Calculated properties

InZnVF6 (P312) was studied in PET-OMat-S (machine-learned potential), where its volume per atom equals 17.2 Å³/atom.

monoclinic TaSn2VSe8 (P2/m) was studied in rev-vdW-DF2, where its volume per atom equals 23.9 Å³/atom.

hexagonal Ni3Mg (P63/mmc) was studied in r2SCAN meta-GGA, where its volume per atom equals 11.9 Å³/atom.

Within HSE06 hybrid DFT, monoclinic Be2CdSe2S (Cc) is found to have a volume per atom of 19.2 Å³/atom.

Within PET-OMAD-S (machine-learned potential), orthorhombic Zn2AgZr (Cmcm) is found to have a volume per atom of 16.5 Å³/atom.

Within DFT (PBEsol), rhombohedral AlZn2Ca4 (R-3m) is found to have a volume per atom of 27.0 Å³/atom.

Within EAM (force field), tetragonal CuCoTi2 (P4mm) is found to have a volume per atom of 14.5 Å³/atom.

Within DFT (PBEsol), rhombohedral Ni2Ca3Sr5S12 (R32) is found to have a volume per atom of 22.0 Å³/atom.